First-principles data

With HSE, we obtain for the O vacancy in TaN(001)/a-HfO2/TaN(001) (N = 8.0×10¹³ cm⁻², 1.9 Å from the electrode's outermost plane at interface 2, site with 2 Hf and 1 Ta bonds) (remark: one site in one model; the defect moves or rebonds away from this site; includes a wider rearrangement of the stack; another form of the defect shifts it differently; only its sign was checked against measurements) a ΔΦ_B,n (> 0 when the effective work function increases) of 0.24 eV.
With r²SCAN, we obtain for a Ga atom (neighbours O at 1.82, 1.86, 1.86 and 1.86 Å; nearest metal In at 3.04 Å; 4.83 Å from the defect) at an O vacancy (charge +1; the missing O was bonded to 1 In, 2 Ga and 1 Zn; nearest metals Ga at 1.8 Å, Ga at 2.3 Å, In at 2.3 Å, Zn at 2.8 Å and Ga at 3.4 Å) in amorphous InGaZnO_x (In/Ga/Zn molar ratio 2/3/1) (remark: not checked against measurements; a learned potential made the glass; this method's Ga and In couplings were 30 to 70% too small in two measured radicals; the isotropic part lacks core polarization; this form is never the stable one in HSE06) a ⁶⁹Ga isotropic hyperfine coupling constant of 48.4 MHz, a ⁶⁹Ga hyperfine tensor eigenvalue closest to zero of 45.9 MHz, an intermediate-magnitude ⁶⁹Ga A-tensor principal component of 46.4 MHz and a largest-magnitude principal value of the ⁶⁹Ga hyperfine tensor of 52.8 MHz.